DFT results

monoclinic CoPtB₂ in C2/m
functional: DFT (r2SCAN)
electronic DOS in a window of about ±0.4 eV centered on the Fermi energy: 0.332 states/eV per atom
modulus of rigidity (Hill average): 41.44 GPa
Young's modulus (Voigt–Reuss–Hill average): 117.3 GPa
VRH Poisson's ratio: 0.415
longitudinal sound speed in the polycrystalline material: 4.818 km/s
polycrystalline transverse sound velocity: 1.837 km/s

orthorhombic La₁₆Sb₄Se₁₁S in Fmm2
functional: DFT (PBEsol)
electronic DOS in a window of about ±0.4 eV centered on the Fermi energy: 0.570 states/eV per atom

trigonal BaLa₂Se₃ in P3̄m1
functional: hybrid DFT (HSE06)
electronic DOS in a window of about ±0.4 eV centered on the Fermi energy: 0.336 states/eV per atom

rhombohedral ZnNbF₆ in R3̄, neutral Fᵢ, 32-atom cell
functional: DFT (r2SCAN)
remark: doubtful: the average over energy may be far from the value at the Fermi level itself, and can even change the other way
electronic DOS in a window of about ±0.4 eV centered on the Fermi energy: 0.803 states/eV per atom

V3Mo2Pd in P4/mmm, neutral Mo-on-V antisite (next to 4 Mo, 4 Pd and 6 V), 24-atom cell
functional: hybrid DFT (HSE06)
electronic DOS in a window of about ±0.4 eV centered on the Fermi energy: 0.646 states/eV per atom

hexagonal CaPd₂Ga₃ in P6/mmm, Zn_Ga, 1 in 18
functional: DFT (PBEsol)
electronic DOS in a window of about ±0.4 eV centered on the Fermi energy: 0.438 states/eV per atom

rhombohedral PtTe in R3̄m, Mo_Pt, 1 in 14
functional: hybrid DFT (HSE06)
electronic DOS in a window of about ±0.4 eV centered on the Fermi energy: 0.370 states/eV per atom

cubic VMoMn₄ in F4̄3m, neutral Vac_Mo, 24-atom cell
functional: hybrid DFT (HSE06)
electronic DOS in a window of about ±0.4 eV centered on the Fermi energy: 0.813 states/eV per atom

LaCu10In in Pmmm, Pt substituting for Cu (site 3 of 5), 1 in 20
functional: DFT (PBEsol)
electronic DOS in a window of about ±0.4 eV centered on the Fermi energy: 0.413 states/eV per atom

rhombohedral CaLa₃Pt₈ in R3m, neutral La_Pt (site 4 of 4), 48-atom cell
functional: TM
electronic DOS in a window of about ±0.4 eV centered on the Fermi energy: 0.519 states/eV per atom

rhombohedral ZrTi₆Ge₄ in R3̄m
functional: DFT (PBEsol)
electronic DOS in a window of about ±0.4 eV centered on the Fermi energy: 0.949 states/eV per atom

Ti4SiC2Sb in P-6m2, neutral Ti-on-Sb antisite, 32-atom cell
functional: rev-vdW-DF2
electronic DOS in a window of about ±0.4 eV centered on the Fermi energy: 0.584 states/eV per atom

SrAu2ZnGa in I-4m2
functional: vdW-DF-C09
electronic DOS in a window of about ±0.4 eV centered on the Fermi energy: 0.450 states/eV per atom

TiCr2 in Fd-3m, Ta substituting for Ti, 1 in 8
functional: r²SCAN+SOC
electronic DOS in a window of about ±0.4 eV centered on the Fermi energy: 0.566 states/eV per atom

orthorhombic Ge₂Si₅C in Amm2
functional: GFN1-xTB (tight binding)
electronic DOS in a window of about ±0.4 eV centered on the Fermi energy: 0.175 states/eV per atom

tetragonal HfZrTi₃N₅ in I4mm
functional: r²SCAN+SOC
electronic DOS in a window of about ±0.4 eV centered on the Fermi energy: 0.404 states/eV per atom

Pd5HgAs in P4/mmm, Co substituting for Pd (12-fold site), 1 in 20
functional: DFT (PBEsol)
electronic DOS in a window of about ±0.4 eV centered on the Fermi energy: 0.501 states/eV per atom
electron spin polarization in an energy window around EF: -25.50 %
total spin moment ms of the cell: 2.041 μ_B
maximum local spin moment: 1.919 μ_B

La2Pd4BiSb3 in P-4m2, Cu substituting for Pd (site 2 of 3), 1 in 16
functional: DFT (r2SCAN)
electronic DOS in a window of about ±0.4 eV centered on the Fermi energy: 0.401 states/eV per atom

orthorhombic Ca₂Ag in Pnma
functional: DFT (r2SCAN)
electronic DOS in a window of about ±0.4 eV centered on the Fermi energy: 0.764 states/eV per atom

W in Im-3m, Ta substituting for W, 1 in 32
functional: DFT (r2SCAN)
electronic DOS in a window of about ±0.4 eV centered on the Fermi energy: 0.430 states/eV per atom

tetragonal NbAgIn₂ in P4/mmm, neutral V_Ag, 32-atom cell
functional: optB88-vdW
electronic DOS in a window of about ±0.4 eV centered on the Fermi energy: 0.401 states/eV per atom

hexagonal Mg₂IrAl₃ in P6₃/mmc
functional: DFT (PBEsol)
electronic DOS in a window of about ±0.4 eV centered on the Fermi energy: 0.398 states/eV per atom
modulus of rigidity (Hill average): 53.38 GPa
Young's modulus (Voigt–Reuss–Hill average): 136.8 GPa
c11: 157.9 GPa
c12: 71.34 GPa
c13: 67.62 GPa

tetragonal Pd₃Au₄Bi in I4/mmm
functional: DFT (r2SCAN)
electronic DOS in a window of about ±0.4 eV centered on the Fermi energy: 0.445 states/eV per atom

cubic HfFe₅ in F4̄3m
functional: WC
electronic DOS in a window of about ±0.4 eV centered on the Fermi energy: 0.907 states/eV per atom
electron spin polarization in an energy window around EF: -27.61 %
maximum local spin moment: 2.813 μ_B

trigonal Ir₂Al₃ in P3̄m1, neutral V_Al (6-fold site), 45-atom cell
functional: DFT (r2SCAN)
electronic DOS in a window of about ±0.4 eV centered on the Fermi energy: 0.460 states/eV per atom

tetragonal LaYIn₆ in P4/mmm, Al_In (next to 8 In, 2 La and 2 Y), 1 in 24
functional: DFT (PBEsol)
electronic DOS in a window of about ±0.4 eV centered on the Fermi energy: 0.454 states/eV per atom

cubic PdBiAs in P2₁3
functional: r²SCAN+SOC
electronic DOS in a window of about ±0.4 eV centered on the Fermi energy: 0.385 states/eV per atom

tetragonal Sr₂Au₄InSn₃ in P4̄m2
functional: DFT (r2SCAN)
electronic DOS in a window of about ±0.4 eV centered on the Fermi energy: 0.379 states/eV per atom

cubic LaYOs₄ in F4̄3m, Sr_Y, 1 in 4
functional: DFT (r2SCAN)
electronic DOS in a window of about ±0.4 eV centered on the Fermi energy: 1.022 states/eV per atom

B20 nickel monosilicide, Ir_Si, 1 in 16
functional: DFT (r2SCAN)
electronic DOS in a window of about ±0.4 eV centered on the Fermi energy: 0.321 states/eV per atom

tetragonal IrRh₂Zn in I4/mmm, Ni_Ir, 1 in 8
functional: DFT (r2SCAN)
electronic DOS in a window of about ±0.4 eV centered on the Fermi energy: 0.793 states/eV per atom

ε-dititanium nitride, C_N, 1 in 8
functional: DFT-LDA
electronic DOS in a window of about ±0.4 eV centered on the Fermi energy: 0.540 states/eV per atom